Formula  System  Functional  Shortest bond from adsorbate N to surface Cu [angstrom]
tBuNH2 adsorbed on bare Cu(111)  coverage 1.14 per nm², intact  rev-vdW-DF2  2.13